Calculated properties

| formula | space group | system | theory | result |
|---|---|---|---|---|
| NaCu2VS4 | P-42m | +2.4% strain along the [110] axis, no transverse cell relaxation | HSE06 hybrid DFT | mean nearest-neighbour (NN) spacing 2.284 Å; smallest first-neighbour distance of sulfur 2.168 Å; maximum first-shell S–neighbour separation r_max 2.327 Å |
| Ti3SnS5Se3 | P3m1 | cell parameters taken from Hf3SnS5Se3 | r2SCAN+rVV10 | mean nearest-neighbour (NN) spacing 2.545 Å; average distance from the Ti site to its 6 nearest neighbors 2.509 Å |